Task: estimate the HSE06 hybrid DFT result for L12 Mn3Sb.
Answer: magnetization M 3.09 Bohr magnetons per atom